First-principles data

Task: estimate the RPBE result for one Mo atom adsorbed on the Cu(111) slab with an applied equibiaxial tensile strain of 1.5% (remark: the same calculation in r2SCAN+rVV10 missed its lab check on metal adatoms).
Answer: adsorption energy from the free atom (negative if bound) -2.004 eV

Task: estimate the GGA-PBEsol result for a single Cu adatom on the Ru(0001) surface alloy with 25 at.% Al in the outermost layer (remark: the same calculation in r2SCAN+rVV10 missed its lab check on metal adatoms; the added element's arrangement is assumed).
Answer: adsorption energy from the free atom (negative if bound) -3.554 eV